Computed values

Calculations on oxygen vacancy (V_O) in amorphous indium gallium oxide with In:Ga = 3:1 with DD-PBE0 (remark: a learned potential made the glass; not checked against measurements; only 10 of 32 sites gave a value; in r2SCAN it would probably ionise first at most sites; a larger cell would probably lower r2SCAN's barrier at most sites) yield a standard deviation among sites of the lowest single-hop migration barrier of the vacancy, charge state 0 of 0.77 eV.

Calculations on V_O containing one H in amorphous In_1Ga_2Zn_1O_x with DD-PBE0 (remark: a learned potential made the glass; not checked against measurements; in r2SCAN it would probably ionise first at some sites) yield an inter-site standard deviation of the lowest single-step barrier, metal-bound H to hydroxyl, charge +1 of 0.31 eV and a σ(Ea,min) over sites for a single metal-to-metal H hop, q = +1 of 0.45 eV.

With HSE06 (relaxed in HSE06), we obtain for V_O containing one H in amorphous In_2Ga_3Zn_1O_x (remark: a learned potential made the glass; not checked against measurements; in r2SCAN it would probably ionise first at some sites) an inter-site standard deviation of the lowest single-step barrier, metal-bound H to hydroxyl, charge +1 of 0.34 eV and a σ(Ea,min) over sites for a single metal-to-metal H hop, q = +1 of 0.61 eV.

Calculations on a-InGaZnO4 with interstitial H with HSE06 (relaxed in HSE06) (remark: a learned potential made the glass; not checked against measurements; only 19 of 64 sites gave a value; in r2SCAN it would probably ionise first at some sites; a larger cell would probably lower r2SCAN's barrier at most sites) yield an inter-site standard deviation of the lowest single-step barrier, metal-bound H to hydroxyl, charge -1 of 0.38 eV.

With DD-PBE0, we obtain for a-Ga2O3 containing one V_O (remark: a learned potential made the glass; not checked against measurements) a standard deviation among sites of the lowest single-hop migration barrier of the vacancy, charge state +2 of 0.31 eV.

With HSE06, we obtain for an O vacancy capturing one H in amorphous In-Zn-O (In:Zn = 1:5) (remark: a learned potential made the glass; not checked against measurements; in r2SCAN it would probably ionise first at some sites) an inter-site standard deviation of the lowest single-step barrier, metal-bound H to hydroxyl, charge +1 of 0.24 eV.

With HISS, we obtain for an O vacancy holding two H in amorphous In-Ga-Zn oxide (In:Ga:Zn = 1:4:1) (remark: a learned potential made the glass; not checked against measurements) a σ(Ea,min) over sites for a single metal-to-metal H hop, q = 0 of 0.35 eV, a site-to-site standard deviation of the lowest single-hop barrier from two metal-bound H atoms to one metal-bound H and a hydroxyl group in charge state 0 of 0.52 eV and a between-site standard deviation of the lowest one-step barrier height ΔE‡ for converting a pair of M–H species to H2 (net charge 0) of 0.19 eV.

With HSE06 (relaxed in HSE06), we obtain for an O vacancy in amorphous Ga-Zn oxide (Ga:Zn = 1:2) (remark: a learned potential made the glass; not checked against measurements) a standard deviation among sites of the lowest single-hop migration barrier of the vacancy, charge state +2 of 0.32 eV.